compound	space group	case	theory	remark	result	experimental value
Co3PdNi3	R3	neutral Pd-on-Co antisite defect, 28-atom supercell, referenced to the pure elements	MACE-MPA-0 (machine-learned potential)	-	defect formation energy 0.15 eV	-
Cu3ZnAl2	Imma	neutral Zn-on-Cu antisite (14-fold site), 24-atom cell	r2SCAN	-	density of states within about 0.4 eV of the Fermi level 0.192 states/eV per atom	-
HgZn3SeTe3	Amm2	neutral Zn vacancy (next to 2 Se and 2 Te), 32-atom supercell, referenced to the pure elements	r2SCAN	-	defect formation energy 1.98 eV	-
NbV2C(010) slab	Cmcm	4.4 Å thin film	optB88-vdW	-	density of states within about 0.2 eV of the Fermi level 1.281 states/eV per atom	-
magnesium orthosilicate (Mg2SiO4)	Cmc21	Ru incorporated on the Si sublattice, 1 out of 6	HSE06	-	calculated widest gap near the Fermi level 2.951 eV; calculated gap between filled and empty levels 2.951 eV; net spin moment of the cell 2 μB	undoped Mg2SiO4 (forsterite, Pnma): band gap 7.8 eV
SrRu2O6	P-31m	-	r2SCAN	doubtful: two programs disagree under PBEsol	reflectance at 589 nm 3.463 %; refractive index at 589 nm 1.447	-
Ni2Ga2Al	P-3m1	(11-20) surface, 4.0 Å film	HSE06	-	calculated band gap 0.00 eV	-
Ir4CuAl2Ga	Fmm2	-	r2SCAN-L	-	density of states within about 0.4 eV of the Fermi level 0.376 states/eV per atom	-
Ir2Si	Fm-3m	-	PBEsol	-	density of states within about 0.4 eV of the Fermi level 0.792 states/eV per atom	-
InAl2GaAs2Sb2	Cm	-	HSE06	-	energy of formation -0.35 eV/atom	-
LaZn3Si	I4mm	neutral Zn-on-Si antisite, 25-atom cell, from the pure elements	r2SCAN+SOC	doubtful: it includes the strain energy of another functional's geometry	defect formation energy 0.62 eV	-
Ti4RuCoCu2(110) slab	P4mm	6.5 Å thin film	PBEsol	-	mean distance to the nearest neighbour 2.459 Å; distance between the film's outermost nuclei 4.377 Å; shortest distance between two atoms 2.315 Å	-
In8Te3Se3S2	Pm	Ga substituting for In (site 7 of 8), 1 in 16	SCAN0	-	calculated widest gap near the Fermi level 1.767 eV; calculated gap between filled and empty levels 1.767 eV	-
SiSbTe3	R-3	freestanding sheet, 2 ML	LDA	-	electron affinity 4.30 eV	-
K2SrZn2S4	C2/m	-	PBEsol	-	energy of formation -1.27 eV/atom	-
Sc2SbTe	R-3m	-	OFR2	-	density of states within about 0.4 eV of the Fermi level 0.556 states/eV per atom	-